Simulation summary

| compound | symmetry | case | functional | remark | result |
|---|---|---|---|---|---|
| barium titanium sulfide | R-3c | - | MS1 | doubtful | hole effective mass (harmonic mean over directions) 1.203 m_e |
| K₂AuI | Fm-3m | - | rSCAN | - | ΔHf -0.98 eV atom⁻¹ |
| YScCu₂ | Fm-3m | - | GGA-PBEsol | without LO-TO splitting | highest optical phonon frequency at Γ 202 cm-1 |
| CsRb₂As | Fm-3m | - | LDA | - | electron band mass 0.09 m_e |
| RbCdP | P4/nmm | - | PET-OMat-S+D3(BJ) (machine-learned potential) | without LO-TO splitting | highest optical phonon frequency at Γ 251 cm-1 |
| Ba₂ZrNbO₆ | Fm-3m | - | GGA-PBEsol | - | bulk modulus B 174 GPa |
| NaAgGa2O4 | R-3m | 1 + 1 superlattice | WC | - | calculated band-gap energy 0.22 eV |
| CaCdAsH | P6₃mc | +1% uniaxial strain along [11-20] | GAM | without LO-TO splitting | highest optical phonon frequency at Γ 1198 cm-1 |
| palladium diphosphide | C2/c | - | GGA-PBEsol | - | ΔHf -0.49 eV atom⁻¹ |
| D022 vanadium trialuminide | - | -0.8% uniaxial strain along [100] | GGA-PBEsol | without LO-TO splitting | highest optical phonon frequency at Γ 396 cm-1 |
| AuGaS₂ | P4₂/m | - | MACE-MPA-0 (machine-learned potential) | - | C44 4.53 GPa; VRH Poisson's ratio 0.187; longitudinal wave velocity of the polycrystalline aggregate 1.974 km/s; polycrystalline transverse sound velocity 1.225 km/s; Debye characteristic temperature from elastic data 128.3 K |
| CdZnAl₄O₈ | F-43m | - | GGA-PBEsol | doubtful | hole effective mass (harmonic mean over directions) 0.886 m_e |